| compound | space group | theory | remark | result |
|---|---|---|---|---|
| tetragonal ordered ZnSn0.5Si0.5P2 | I-4 | HSE06 + spin-orbit coupling | - | σaa/τ at zero doping and T = 900 K 4.3e-05 ×10¹⁸ per Ω m s; undoped electrical conductivity over relaxation time along the c axis at 900 K 4.8e-05 ×10¹⁸ per Ω m s |
| rhombohedral ordered Sr0.5Ca0.5Te0.5Se0.5 | R3m | r2SCAN + spin-orbit coupling | - | intrinsic σ/τ at 900 K 9.1e-05 ×10¹⁸ per Ω m s |
| orthorhombic Ga2Ca5As6 | Pbam | HSE06 + spin-orbit coupling | - | σaa/τ at zero doping and T = 600 K 0.0016 ×10¹⁸ per Ω m s; σaa/τ at zero doping and T = 900 K 0.021 ×10¹⁸ per Ω m s; relaxation-time-normalized electrical conductivity of the undoped crystal parallel to the b axis at 600 K 0.010 ×10¹⁸ per Ω m s; relaxation-time-normalized electrical conductivity of the undoped crystal parallel to the b axis at 900 K 0.15 ×10¹⁸ per Ω m s; undoped electrical conductivity over relaxation time along the c axis at 600 K 0.025 ×10¹⁸ per Ω m s; undoped electrical conductivity over relaxation time along the c axis at 900 K 0.39 ×10¹⁸ per Ω m s |
| BaAl2Si2 | Pnma | r2SCAN + spin-orbit coupling | The undoped crystal's own electrons and holes change the coefficient by 10 μV/K or more up to 10²⁰ per cm³ at 300 K, up to 10²⁰ at 600 K and up to 10²¹ at 900 K, and the second set's often at heavier doping and lower temperature too. Those values, of which some even have their sign reversed, hang on the overlap, and on giving electrons and holes the same relaxation time. r2SCAN can close a real gap. HSE06 gives these bands no gap | intrinsic σ/τ at room temperature 19 ×10¹⁸ per Ω m s; intrinsic σ/τ at 600 K 21 ×10¹⁸ per Ω m s; intrinsic σ/τ at 900 K 26 ×10¹⁸ per Ω m s |
| rhombohedral Ge3As2Te6 | R3m | HSE06 + spin-orbit coupling | - | intrinsic σ/τ at room temperature 19 ×10¹⁸ per Ω m s; intrinsic σ/τ at 600 K 23 ×10¹⁸ per Ω m s; intrinsic σ/τ at 900 K 28 ×10¹⁸ per Ω m s |
| ScWN3 | R3c | r2SCAN + spin-orbit coupling | - | σaa/τ at zero doping and T = 900 K 0.00094 ×10¹⁸ per Ω m s; undoped electrical conductivity over relaxation time along the c axis at 900 K 0.00059 ×10¹⁸ per Ω m s |
| monoclinic ordered Hg0.5Cd0.5Se | Cm | HSE06 + spin-orbit coupling | - | σ/τ (no doping, third principal direction, T = 300 K) 3.4e-05 ×10¹⁸ per Ω m s; σ/τ (no doping, third principal direction, T = 600 K) 0.018 ×10¹⁸ per Ω m s; σ/τ (no doping, third principal direction, T = 900 K) 0.19 ×10¹⁸ per Ω m s |
| monoclinic ordered GeTe0.5Se0.5 | Pm | HSE06 + spin-orbit coupling | - | undoped electrical conductivity over relaxation time along the best-conducting direction at room temperature 0.096 ×10¹⁸ per Ω m s; undoped electrical conductivity over relaxation time along the best-conducting direction at 600 K 0.88 ×10¹⁸ per Ω m s; undoped electrical conductivity over relaxation time along the best-conducting direction at 900 K 3.1 ×10¹⁸ per Ω m s; undoped σ/τ along the second-best conducting axis at room temperature 0.077 ×10¹⁸ per Ω m s; undoped σ/τ along the second-best conducting axis at 600 K 0.75 ×10¹⁸ per Ω m s; undoped σ/τ along the second-best conducting axis at 900 K 2.3 ×10¹⁸ per Ω m s |
| orthorhombic ZrGeTe3Se | Cmc21 | HSE06 + spin-orbit coupling | - | intrinsic σ/τ at 600 K 0.0013 ×10¹⁸ per Ω m s; intrinsic σ/τ at 900 K 0.035 ×10¹⁸ per Ω m s |
| tetragonal ZnCa3ON2 | P4/mmm | r2SCAN + spin-orbit coupling | The undoped crystal's own electrons and holes change the coefficient by 10 μV/K or more up to 10¹⁹ per cm³ at 900 K, and the second set's often at heavier doping and lower temperature too. Those values hang on the gap, and on giving electrons and holes the same relaxation time. r2SCAN usually makes a gap too narrow. HSE06 gives these bands a gap of 1.47 eV | intrinsic σ/τ at 600 K 0.0032 ×10¹⁸ per Ω m s; intrinsic σ/τ at 900 K 0.081 ×10¹⁸ per Ω m s |
| hexagonal SnCuPr | P63/mmc | r2SCAN + spin-orbit coupling | The undoped crystal's own electrons and holes change the coefficient by 10 μV/K or more up to 10²¹ per cm³ at 300 K, up to 10²¹ at 600 K and up to 10²¹ at 900 K, and the second set's often at heavier doping and lower temperature too. Those values, of which some even have their sign reversed, hang on the overlap, and on giving electrons and holes the same relaxation time. r2SCAN can close a real gap. In the DFT code and without spin-orbit coupling, HSE06 gives these bands no gap | intrinsic σ/τ at room temperature 130 ×10¹⁸ per Ω m s; intrinsic σ/τ at 600 K 130 ×10¹⁸ per Ω m s; intrinsic σ/τ at 900 K 130 ×10¹⁸ per Ω m s |
| orthorhombic CdAg2GeS4 | Pna21 | r2SCAN + spin-orbit coupling | The undoped crystal's own electrons and holes change the coefficient by 10 μV/K or more up to 10¹⁸ per cm³ at 900 K, and the second set's often at heavier doping and lower temperature too. Those values hang on the gap, and on giving electrons and holes the same relaxation time. r2SCAN usually makes a gap too narrow. HSE06 gives these bands a gap of 2.00 eV | σaa/τ at zero doping and T = 900 K 0.0027 ×10¹⁸ per Ω m s; relaxation-time-normalized electrical conductivity of the undoped crystal parallel to the b axis at 900 K 0.0027 ×10¹⁸ per Ω m s; undoped electrical conductivity over relaxation time along the c axis at 900 K 0.0028 ×10¹⁸ per Ω m s |